A neutral O atom on As's site in AlAs(110) clean surface (1.36 nm² cell) was studied in r2SCAN+rVV10 (remark: the dopant has lost some of that site's bonds), where its average O–host bond length for O in the sixth atomic layer equals 1.90 Å.